When TiNiSi₄ in Amm2, #38 (at 4 GPa) is calculated with DFT (PBE), the mean atomic volume is 13.1 Å^3/atom.
When Na4Li2Co3O6 in C2/c is calculated with r2SCAN meta-GGA, the maximum local spin moment is 2.520 μ_B.
When Cs2HgGeCl6 in Amm2 is calculated with r2SCAN meta-GGA, the mean atomic volume is 30.9 Å^3/atom.
When Hf₂TiMoN₄ in P4mm, #99 (at 6 GPa) is calculated with r2SCAN meta-GGA, the calculated band gap is 0.00 eV.
We ran r2SCAN+rVV10 on SnPbSi₂O₈ in Pmmm, #47 and found that its calculated minimum direct band gap is 1.426 eV.
We ran PBE+D3(BJ) on Nb₂WMoSe₈ in Imm2, #44 and found that its distance from niobium to the furthest atom in its first coordination sphere is 2.581 Å.
We ran DFT (PBE) on YSc3InN5 in R3m and found that its mean atomic volume is 12.4 Å^3/atom.
When Ti₃VO₈ in C2/m, #12 (-1.5% biaxial strain in the (100) plane) is calculated with DFT (PBEsol) (remark: doubtful), the density of states N(E) averaged over approximately E_F ± 0.4 eV is 0.285 states/eV per atom and the DOS spin polarization near E_F is 80.04 %.
We ran HSE06@PBE on GeSi₂O₆ in C222, #21 (+1.6% biaxial strain in the (001) plane) and found that its calculated band gap is 6.54 eV.
We ran GW (G₀W₀@PBE) on wurtzite zinc sulphide in P6₃mc, #186 and found that its calculated band gap is 3.41 eV. Experimentally, ZnS (P63mc) has a band gap of 3.91 eV (2H, 2 K, gap at Gamma).
We ran DFT (PBE) on CdSiCS in P3m1 (-1% uniaxial strain along [0001]) and found that its hole effective mass (harmonic mean over directions) is 0.465 m0, its strain-induced change in total energy is 1.406 meV per atom and its axial stress under uniaxial loading (tensile positive) is -2.839 GPa.
When InAlPAs in R3m, #160 is calculated with DFT (PBEsol) (remark: without LO-TO splitting), the highest optical phonon frequency at Γ is 377 1/cm.